{"compound": "Sc2GaF9 (scandium gallium fluoride)", "space_group": "P-3m1", "system": "-3.6% uniaxial strain along [0001], other dimensions held", "method": "DFT-HSE06", "remark": "doubtful: two programs disagree under PBEsol", "energy relative to the unstrained cell [meV/atom]": 9.704}
{"compound": "Mg2Cd5STe6", "space_group": "Cm", "system": "+2% uniaxial strain along [010]", "method": "PET-OMAD-S (machine-learned potential)", "energy relative to the unstrained cell [meV/atom]": 1.431, "uniaxial stress, positive in tension [GPa]": 0.712}
{"compound": "In6AlAs6P", "space_group": "R3m", "system": "-3% biaxial strain in the (0001) plane", "method": "DFT-PBEsol", "energy relative to the unstrained cell [meV/atom]": 19.68, "mean in-plane stress, positive in tension [GPa]": -4.012}
{"compound": "La4FeCuCo2Ge8", "space_group": "Cm", "system": "-4.5% biaxial strain in the (001) plane, other dimensions held", "method": "PET-OMAD-S (machine-learned potential)", "energy relative to the unstrained cell [meV/atom]": 51.75, "mean in-plane stress, positive in tension [GPa]": -10.83}
{"compound": "ordered Zr0.25Ti1.75N", "space_group": "Amm2", "system": "+0.8% uniaxial strain along [100]", "method": "PET-OMat-S (machine-learned potential)", "energy relative to the unstrained cell [meV/atom]": 0.841, "uniaxial stress, positive in tension [GPa]": 2.599}
{"compound": "Li7TaO6", "space_group": "R3", "system": "+0.75% shear strain between [0001] and [11-20]", "method": "PET-OMat-S+D3(BJ) (machine-learned potential)", "energy relative to the unstrained cell [meV/atom]": 0.131, "shear stress [GPa]": 0.626}
{"compound": "SrPtF6", "space_group": "Fm-3m", "system": "+4.5% biaxial strain in the (001) plane, other dimensions held", "method": "DFT (LDA)", "energy relative to the unstrained cell [meV/atom]": 35.86, "mean in-plane stress, positive in tension [GPa]": 5.590}
{"compound": "Zr2B3 (zirconium boride)", "space_group": "Cmcm", "system": "+2% uniaxial strain along [001], other dimensions held", "method": "PET-OMAD-S (machine-learned potential)", "energy relative to the unstrained cell [meV/atom]": 5.878, "uniaxial stress, positive in tension [GPa]": 8.261}
{"compound": "intermetallic CoPd4In3", "space_group": "P2/m", "system": "+1.6% biaxial strain in the (001) plane, other dimensions held", "method": "PET-OMat-S (machine-learned potential)", "energy relative to the unstrained cell [meV/atom]": 6.496, "mean in-plane stress, positive in tension [GPa]": 3.706}
{"compound": "ordered Ga0.625Al0.375Se0.625S0.375", "space_group": "P3m1", "system": "-0.75% uniaxial strain along [1-100]", "method": "r2SCAN+D3(BJ)", "energy relative to the unstrained cell [meV/atom]": 0.444, "uniaxial stress, positive in tension [GPa]": -0.763}
{"compound": "GeSi5", "space_group": "C222", "system": "+3% biaxial strain in the (001) plane", "method": "Tersoff (force field)", "energy relative to the unstrained cell [meV/atom]": 15.81, "mean in-plane stress, positive in tension [GPa]": 4.035}
{"compound": "intermetallic CrAl3", "space_group": "I4/mmm", "system": "+1% uniaxial strain along [001]", "method": "DFT (LDA)", "remark": "not the ground state", "energy relative to the unstrained cell [meV/atom]": 0.681, "uniaxial stress, positive in tension [GPa]": 1.697}
{"compound": "SrO2 (strontium oxide)", "space_group": "I4/mmm", "system": "+2% uniaxial strain along [100], other dimensions held", "method": "DFT-r2SCAN", "energy relative to the unstrained cell [meV/atom]": 3.026, "uniaxial stress, positive in tension [GPa]": 3.405}
{"compound": "HfZrTa2NbC5", "space_group": "Imm2", "system": "+3% biaxial strain in the (001) plane, other dimensions held", "method": "PET-OMAD-S (machine-learned potential)", "energy relative to the unstrained cell [meV/atom]": 38.00, "mean in-plane stress, positive in tension [GPa]": 16.66}
{"compound": "intermetallic Mn2Ga5", "space_group": "P4/mbm", "system": "-3% biaxial strain in the (001) plane", "method": "DFT-r2SCAN", "remark": "doubtful", "energy relative to the unstrained cell [meV/atom]": 21.05}
{"compound": "CuFeBr2I2", "space_group": "P1", "system": "+2% biaxial strain in the (010) plane", "method": "PET-OMat-S (machine-learned potential)", "energy relative to the unstrained cell [meV/atom]": 1.311, "mean in-plane stress, positive in tension [GPa]": 0.275}